At the RPBE at r²SCAN's lattice level, the complex formed by a tin-on-hafnium substitution and a carbon-on-oxygen substitution in baddeleyite-type HfO2 (charge +2, at a 3-fold site of O, C1 symmetry, local vibrational mode: the 3rd highest of 3) (remark: its lab check passed, but had no case like this) shows an ω_harm of 857 cm-1.
At the rev-vdW-DF2 level, the band of the O-H stretch of OH bonded to two Al (the lower in wavenumber of 2 such; one mode per cell) at the reacting site before the step O-H* + SiH2Cl2 → O-SiH2Cl* + HCl on hydroxylated (0001) surface of α-Al2O3 at a bridging OH coverage of 15.3 nm⁻² (1.4 nm² cell) (remark: such values missed their lab check in r2SCAN+rVV10) shows a harmonic vibrational wavenumber ν̃ of 3672 cm-1.
At the rev-vdW-DF2 level, the band of the wag of SiH2 bonded to Cl and Si (one mode per cell) at the reacting site after the step SiH2Cl2(g) → SiH2Cl* + Cl* (at two bonded surface atoms (bare Si and bare Si)) on otherwise hydrogen-terminated Si(110) surface (1.3 nm² cell) (remark: the product may have lower forms) shows a harmonic vibrational wavenumber ν̃ of 780 cm-1.
According to r²SCAN+rVV10, the band of the wag of NH2 bonded to two Si (one mode per cell) at the reacting site before the step N-MoF5* + NH3 → N-MoF4(NH2)* + HF (earlier: MoF6 binds at N-H and loses F as HF; one surface proton had also moved) on β-Si3N4(0001) functionalized with NH2 at 6.0/nm² and NH at 6.0/nm² (1.5 nm² cell) (remark: such values missed their lab check in r2SCAN+rVV10) has a harmonic vibrational wavenumber ν̃ of 1259 cm-1 and a harmonic vibrational frequency upon H-to-D isotopic substitution of 972 cm-1.
According to ωB97X-D3(BJ), gaseous NbOF⁻ (quartet, anion of: fluorooxoniobium) (remark: a ground state's spin is unsure) has a vibrational wavenumber in the harmonic approximation (mode 1 out of 3, lowest first) of 164 cm-1, a vibrational wavenumber in the harmonic approximation (mode 2 out of 3, lowest first) of 514 cm-1 and a vibrational wavenumber in the harmonic approximation (mode 3 out of 3, lowest first) of 930 cm-1.
According to r2SCAN, the complex formed by a hydrogen interstitial and a carbon-on-silicon substitution in alpha-quartz SiO2 (P3_221, #154) (charge +1, C1 symmetry, local vibrational mode: the highest of 6, mainly a stretch of O-H) has an ω_harm of 3687 cm-1, an ω_harm (defect H → D) of 2684 cm-1 and an ω_harm (¹⁶O→¹⁸O, one O at 0.97 Å from defect H) of 3675 cm-1.
According to ωB97X-D3(BJ), gaseous ICl3⁻ (doublet, anion of: iodine trichloride) has a vibrational wavenumber in the harmonic approximation (mode 1 out of 6, lowest first) of 65 cm-1, a vibrational wavenumber in the harmonic approximation (mode 2 out of 6, lowest first) of 99 cm-1, a vibrational wavenumber in the harmonic approximation (mode 3 out of 6, lowest first) of 118 cm-1, a vibrational wavenumber in the harmonic approximation (mode 4 out of 6, lowest first) of 212 cm-1, a vibrational wavenumber in the harmonic approximation (mode 5 out of 6, lowest first) of 265 cm-1 and a vibrational wavenumber in the harmonic approximation (mode 6 out of 6, lowest first) of 285 cm-1.
At the r²SCAN+rVV10 level, the band of the Ge-O stretch of OH bonded to Ge (3 modes per cell) at the reacting site before the step O-H* + SiMe3(NMe2) → O-SiMe3* + HNMe2 on Ge(100)-(2×1):H,OH (one of each per dimer, OH at the same end of every dimer in a row) (1.3 nm² cell) shows an intensity-weighted ⟨ν̃_harm⟩ of 654 cm-1 and a harmonic vibrational frequency upon H-to-D isotopic substitution of 640 cm-1.
According to PBEsol at r²SCAN's lattice, a silicon-on-zirconium substitution in monoclinic ZrO2 (charge 0, C1 symmetry, local vibrational mode: the highest of 3, mainly a stretch of O-Si) (remark: its lab check passed, but had no case like this; the structure may be metastable in r2SCAN) has an ω_harm of 872 cm-1.